| Formula | System | Theory | Remark | Nearest-neighbour Ca–N distance, charge state -1 [Å] | Magnitude of the Ca displacement from its lattice site for defect charge -1 [Å] | Nearest-neighbour Ca–N distance, charge state -2 [Å] | Magnitude of the Ca displacement from its lattice site for defect charge -2 [Å] |
|---|---|---|---|---|---|---|---|
| β-silicon nitride | Ca substitutional on Si (Ca(Si)) | HSE06 | this charge state isn't settled | 2.22 | 2.10 | 2.11 | 0.19 |